Simulation summary

Within r2SCAN, Lu3Y4Pd4 (space group I4/mmm) is found to have a volumetric mass density of 8.31 g/cc, an E_hull (compound itself excluded from the hull) of 52 meV/atom, an E_coh of 4.82 eV per atom and a DOS at EF of 0.67 per eV per atom.

Within r2SCAN+rVV10, In11P8Te4 (space group P-42m) is found to have a volumetric mass density of 5.10 g/cc, an E_hull (compound itself excluded from the hull) of 37 meV/atom, an E_coh of 3.27 eV per atom and a DOS at EF of 0.19 per eV per atom.

Within r2SCAN+rVV10, Na3Ga3SiSe8 (space group P4/nbm) is found to have a volumetric mass density of 4.29 g/cc and an E_coh of 3.51 eV per atom.

Within r2SCAN, ordered Ta0.5Nb0.5C (space group R-3m) is found to have a volumetric mass density of 11.06 g/cc, an E_hull (compound itself excluded from the hull) of 18 meV/atom, an E_coh of 8.07 eV per atom and a DOS at EF of 0.33 per eV per atom.

ordered Zr0.5Ti0.5Te2 (space group P2/m) was studied in r2SCAN+rVV10, where its volumetric mass density equals 6.18 g/cc, its E_hull (compound itself excluded from the hull) equals 15 meV/atom, its E_coh equals 4.41 eV per atom and its DOS at EF equals 0.33 per eV per atom.

Sr2Rh3 (space group R-3m) was studied in r2SCAN, where its volumetric mass density equals 6.97 g/cc, its E_hull (compound itself excluded from the hull) equals 177 meV/atom, its E_coh equals 4.06 eV per atom and its DOS at EF equals 0.40 per eV per atom.

Ba2ZrS4 (space group I4/mmm) was studied in vdW-DF3-opt2, where its volumetric mass density equals 4.27 g/cc and its E_hull (compound itself excluded from the hull) equals 1 meV/atom.

Within r2SCAN+rVV10, Ba2SrZrW2O5N4 (space group Cc) is found to have a volumetric mass density of 7.45 g/cc, an E_hull (compound itself excluded from the hull) of 84 meV/atom and an E_coh of 6.42 eV per atom.